Calculated properties

hexagonal TiMo3N4 (space group #187); RPA@r2SCAN (remark: doubtful: it includes the strain energy of another functional's geometry); E_f: -0.7 eV/atom
tetragonal Ti2WNi (space group #123); r2SCAN-L; E_f: -0.2 eV/atom
Hf4N4At3Br (space group Fmm2); optB88-vdW (remark: doubtful: it includes the strain energy of another functional's geometry); E_f: -1.8 eV/atom
rhombohedral Cu6SnWSeS7 (space group #160); PET-MAD-S 1.6 (machine-learned potential); E_f: -0.5 eV/atom